Calculated properties

According to r²SCAN, hexagonal Fe₃Ga₃Se₁₂Y₂ in #173 (remark: the magnetic order is undecided) has a net magnetization of 0.25 μ_B/atom.
According to r2SCAN+rVV10, tetragonal Ni₃PV in #129 has a formation energy of -0.45 eV/atom.